Simulation summary

Within PBEsol ΔSCF on HSE06 geometries, an added O atom (bonded to 3 In at 2.06 to 2.17 Å; 2.5 Å into the amorphous InGaZn4O7 from the interface) at interstitial O (charge 0; 2.5 Å into the amorphous InGaZn4O7 from the interface) in a stack of amorphous Al2O3 on an amorphous InGaZn4O7 substrate (remark: atoms' shifts narrowly missed their lab check; one small model of the interface; includes a wider rearrangement of the stack; atoms move off their sites) is found to have an O 1s core-electron binding energy shift (ΔCEBE), zeroed at the interior average of the amorphous InGaZn4O7 film without the defect of -0.61 eV, an O 1s binding energy shift due to initial-state effects, relative to the line averaged over the interior of the amorphous InGaZn4O7 before the defect is introduced of -0.57 eV and a ΔBE(O 1s), final-state component, w.r.t. avg. BE inside defect-free a-InGaZn4O7 of -0.04 eV.